First-principles data

Q: What does rev-vdW-DF2 give for RuO3 adsorbed on Ru(0001) precovered with 5.9 I per nm² (1.02 nm² cell)?
A: The nearest-neighbour distance from adsorbate Ru to surface Ru is 2.60 Å, the nearest surface Ru distance from adsorbate O is 1.98 Å and the max. Ru-O bond length (adsorbate) is 1.82 Å.